[binary-encounter-Bethe (BEB) theory on G0W0 levels//ωB97X-D3(BJ)] gaseous Y(NEtMe)2(OH), name: bis(ethylmethylamido)(hydroxo)yttrium (remark: not checked against measurements): peak total electron-impact ionisation cross-section = 31.1 Å², electron kinetic energy at the ionisation cross-section peak (E_peak) = 73 eV
[PBEsol on r2SCAN geometries] titanium disilicide (TiSi2) (space group Cmcm), Ru diffusion via vacancies, on the Ti site, paired with a V_Ti, axes a < c < b (remark: not checked against measurements): vacancy–solute binding energy, positive for attraction = 0.13 eV
[TASK on r2SCAN geometries] α-Ga2O3 (R-3c) doped with Nb on 3.12% of the Ga sites (1.3×10²¹ cm⁻³), neutral dopants in a periodic supercell, undoped r2SCAN lattice parameters, without SOC (remark: the same calculation in HSE06 missed its lab check; other states lie between the host-like edges): theoretical doping-induced band gap change between the host-like band edges = 0.135 eV
[HSE06//r2SCAN+rVV10] hexagonal La2O3(0001) surface, bare to begin with, after 3.3 O per nm² were each replaced by 2 Cl, 1.20 nm² slab cell (remark: a rebuilt layer, which a real surface needn't reach): shift of the vacuum level from the unmodified surface, relative to the potential deep in the slab = 1.66 eV